* GeBiSbTe4, sheet: r2SCAN (remark: doubtful) ionisation energy 4.66 eV
* Ba3SrTa2O9 in P63/mmc: rSCAN direction-averaged hole mass m_h (harmonic mean) 2.593 m_0
* ThCr2Si2-type PrCo2Si2 in I4/mmm, -0.8% biaxial strain in the (001) plane: PBE near-Fermi-level density of states (DOS, window half-width ≈ 0.2 eV) 1.438 states/eV per atom, largest single-site spin moment (m_max) 1.840 μB, ⟨σ_∥⟩ (tension positive) -1.863 GPa
* trigonal Sn2GeSe3 in P-3m1, +1.5% equibiaxial strain in (10-10): PBEsol E_strain 3.265 meV/atom, ⟨σ_∥⟩ (tension positive) 1.445 GPa